DFT results

AsH$_{3}$ adsorbed on Mo(110)-(2×1)-O with 0.5 ML O in threefold hollows, coverage 0.89 per nm², intact; RPBE (remark: at best metastable, as a reacted form is lower in r2SCAN+rVV10); closest bonding distance of adsorbate As to surface Mo 2.72 angstrom
amorphous In-Ga-Zn oxide (In:Ga:Zn = 1:1:2), O atom (neighbours Zn at 1.99 Å (which has 4 O), Ga at 2.00 Å (4 O), Zn at 2.09 Å (4 O), In at 2.17 Å (4 O); 2.26 Å from the defect) at an O vacancy (charge +1; the missing O was bonded to 2 In and 1 Ga; nearest metals Ga at 1.8 Å, In at 2.2 Å, In at 2.2 Å, Ga at 3.3 Å and Ga at 3.5 Å); r²SCAN (remark: a learned potential made the glass; it may ionize in a larger cell; this form is never the stable one in HSE06); s-orbital spin population in the atom's PAW sphere 0.009 electrons; p-projected spin density integrated over the atomic PAW sphere 0.047 electrons
amorphous SiO$_{2}$ surface with an OH density of 4.1 nm⁻², Mo(CO)6 adsorbed on a full inhibitor layer of pivalic acid (bound by tBuCOOH + OH* → C5H9O2* + H2O; 2.8 per nm²), less one molecule per cell,, 1.45 nm² cell; rev-vdW-DF2//r²SCAN+rVV10 (remark: not checked against measurements; one patch of a glass that a learned potential made; the slab has a lower form); molecular ΔE$_{ads}$ (negative for binding) -0.58 eV
water-induced Ge–Si bond scission in aqueous GeH(OH)$_{2}$-SiH$_{3}$ (a molecular model of SiGe), 3 further explicit waters, in pure water, direct path with no adduct; r²SCAN-D4/SMD//B3LYP-D4 (remark: this method missed its lab check; ωB97M-V's barriers for Ge and SiGe are far above those from measured etch rates); Gibbs energy of activation at 25 °C taken as the largest increase from the reactants or any preceding minimum 152.5 kJ/mol; log10 k (Eyring, per bond, k in s⁻¹, 25 °C, pure water) -13.9
gas-phase ligand exchange Rh(C2H4)2(acac) + BH3 → RhH(C2H4)2 + BH2OC(CH3)(CHC(CH3)(O)), acac: acetylacetonate; PW6B95-D3(BJ)//ωB97X-D3(BJ) (remark: not checked against measurements); H(products) − H(reactants) at 298 K -51.1 kJ/mol
MIM capacitor stack with an amorphous ZrO$_{2}$ dielectric and TiN(001) electrodes, interface 1; LAK (remark: one small model of the interface; the same calculation in HSE06 failed its lab check); electron Schottky barrier height at the metal/oxide interface 0.73 eV
SiHN(CH$_{3}$)$_{2}$* → N(CH$_{3}$)$_{2}$* + SiH* on Si-terminated RhSi(011) (MnP-type, b < a < c); RPBE//rev-vdW-DF2; E$_{TS}$ − E$_{IS}$, with the adsorbed reactant as initial state 0.36 eV
diamond (C), hydrogen interstitial, charge +1, C1 but nearly C2 symmetry, local vibrational mode: the highest of 2, an asymmetric C-H-C stretch; HSE06 at r²SCAN's lattice (remark: rough, as the stretch pulls hard on its neighbours); ω$_{harm}$ (96-site cell, 1 k-point) 2868 cm⁻¹
SiClN(C(CH3)(NCH(CH3)2))(CH(CH3)2) adsorbed on Ni-terminated δ-Ni2Si(100) (axes b < a < c); r²SCAN+rVV10//rev-vdW-DF2 (remark: the same calculation in rev-vdW-DF2 missed its lab check); formation energy relative to CH$_{4}$(g), NH$_{3}$(g), SiH$_{4}$(g), HCl(g) and H$_{2}$(g) 3.58 eV
hydroxylated α-Al2O3(0001), with 15.3 bridging OH per nm², band of the O-H stretch of hydrogen-bonded OH bonded to two Al (7 modes per cell), 1.4 nm² cell; PBEsol; average length of the stretching bonds 0.989 angstrom
clean (0001) surface of cobalt, reaction Hacac → acac* + H* (by O-H scission; Hacac = acetylacetone (enol)), 0.84 nm² cell; r²SCAN+rVV10 (remark: not checked against measurements); energy of the adsorbed products relative to the separated reactants -2.25 eV
F on O's site in amorphous In-Ga oxide (In:Ga = 1:2), at an O site originally bonded to Ga at 1.84 Å, In at 2.11 Å, In at 2.19 Å; HISS (remark: a learned potential made the glass; not checked against measurements; one site in one model); energy of reaction of ½F$_{2}$ with the oxygen vacancy of charge 0 to give a filled site of charge +1 (Fermi level at the bottom of the conduction band, negative if energetically favourable) -3.97 eV; energy of reaction of ½F$_{2}$ with the oxygen vacancy of charge +2 to give a filled site of charge +1 (Fermi level at the bottom of the conduction band, negative if energetically favourable) -6.06 eV
gaseous AuMe(PH3), name: methyl(phosphine)gold; PBE0-D3(BJ)//ωB97X-D3(BJ) (remark: not checked against measurements); ionization energy without geometry relaxation 8.65 eV; AIE 8.34 eV
InGaZnO$_{4}$ (P2/m, monoclinic), complex of an aluminum-for-gallium substitution and an oxygen vacancy, Ga and Zn ordered in rows, charge 0, on the O site with 2 Ga at 1.88 to 2.15 Å and 2 Zn at 1.97 Å, atom: Al with 4 O at 1.76 to 1.78 Å, part of the defect; r²SCAN ΔSCF (remark: such values missed their lab check, which had only other elements); Al 2p core-level shift with respect to Al_Ga in the 0 charge state -0.18 eV; Al 2p initial-state CLS vs. Al_Ga (q = 0) -0.19 eV; final-state component of the Al 2p CLS (vs. Al_Ga with q = 0) 0.01 eV
formation of HCHO* and an adsorbed hydrogen atom from CH$_{3}$O* on silicon-terminated C49-type TiSi$_{2}$(021) (Miller indices for a < c < b); rev-vdW-DF2 (remark: this method missed its lab check); E$_{TS}$ − E$_{IS}$, with the adsorbed reactant as initial state 1.68 eV
Sr in place of Ba at the 180° domain wall on (100) in tetragonal BaTiO3, with a and b clamped to SrTiO3, charge 0, defect at (0, 0, 0) of the non-polar parent's cell, one defect per 65 Å² of wall; PBEsol on r²SCAN+rVV10 geometries (remark: not checked against measurements); defect–domain-wall binding energy (positive = attractive) 0.000 eV; abs(ΔE) between the two domains 0.000 eV